Task: estimate the RPBE//rev-vdW-DF2 result for the reaction Zn(C2H5)* + RuOF4* → Zn(C2H5)F* + RuOF3* on Ru(0001) (remark: a lower minimum lies just before the saddle).
Answer: activation barrier with respect to the separately adsorbed reactants 0.10 eV

Task: estimate the rev-vdW-DF2 result for the step in which adsorbed MoO<sub>2</sub>(CH<sub>3</sub>)Br and adsorbed H react to give adsorbed MoO<sub>2</sub>Br and adsorbed CH<sub>4</sub> on Mo(111) (remark: this method missed its lab check).
Answer: activation barrier with respect to the separately adsorbed reactants 0.89 eV